DFT results

* La3Mg2Ge4 (No. 12): r²SCAN C46 2.0 GPa
* RbKHg2As2 (No. 164): r²SCAN+rVV10 C11 88.2 GPa, C12 37.7 GPa, C13 11.9 GPa, C33 32.0 GPa, C44 14.9 GPa, C14 1.5 GPa